DFT results

Sc3CSeF (P21/m) by r²SCAN -> F 2p PDOS per atom integrated over occupied states 5.6, occupied F 2p band center relative to the Fermi level -8.50 eV
C<sub>19</sub>H<sub>14</sub>O<sub>2</sub>S<sub>3</sub> (P-1, triclinic) by r2SCAN+rVV10 -> C 2p PDOS per atom integrated over occupied states 2.8, occupied C 2p band centre relative to the VBM -5.27 eV, H 1s PDOS per atom integrated over occupied states 0.7, occupied H 1s band centre relative to the VBM -6.10 eV, O 2p PDOS per atom integrated over occupied states 4.6, occupied O 2p band centre relative to the VBM -3.95 eV
Ba<sub>2</sub>CuZnSn<sub>2</sub> (P-6m2, hexagonal) by r²SCAN -> Ba 5p PDOS per atom integrated over occupied states 6.0, occupied Ba 5p band center relative to the Fermi level -13.57 eV, Cu 3d PDOS per atom integrated over occupied states 9.8, occupied Cu 3d band center relative to the Fermi level -2.51 eV, Zn 3d PDOS per atom integrated over occupied states 10, occupied Zn 3d band center relative to the Fermi level -7.19 eV
half-Heusler HfRhSb (F-43m) by r²SCAN -> Hf 5d PDOS per atom integrated over occupied states 2.9, occupied Hf 5d band centre relative to the VBM -2.46 eV, Rh 4d PDOS per atom integrated over occupied states 8.4, occupied Rh 4d band centre relative to the VBM -2.97 eV, Sb 5s PDOS per atom integrated over occupied states 1.5, occupied Sb 5s band centre relative to the VBM -10.20 eV
CaIrGaAl (C2/m, monoclinic) by r²SCAN -> Ir 5d PDOS per atom integrated over occupied states 8.3, occupied Ir 5d band center relative to the Fermi level -2.78 eV, Ga 4s PDOS per atom integrated over occupied states 1.3, occupied Ga 4s band center relative to the Fermi level -6.50 eV, Ga 4p PDOS per atom integrated over occupied states 2.4, occupied Ga 4p band center relative to the Fermi level -3.00 eV
MnPt<sub>4</sub> (I4/m, tetragonal) by r²SCAN -> Mn 3d PDOS per atom integrated over occupied states 5.5, occupied Mn 3d band center relative to the Fermi level -3.01 eV, Pt 5d PDOS per atom integrated over occupied states 9.0, occupied Pt 5d band center relative to the Fermi level -3.43 eV
ordered Rb<sub>0.5</sub>K<sub>1.5</sub>AuBi (Pm) by r2SCAN+rVV10 -> Bi 6s PDOS per atom integrated over occupied states 1.8, occupied Bi 6s band centre relative to the VBM -10.17 eV, Bi 6p PDOS per atom integrated over occupied states 4.3, occupied Bi 6p band centre relative to the VBM -1.30 eV
Ti<sub>5</sub>Sn<sub>3</sub>P (P6<sub>3</sub>/mcm, hexagonal) by r²SCAN -> P 3p PDOS per atom integrated over occupied states 3.7, occupied P 3p band center relative to the Fermi level -4.48 eV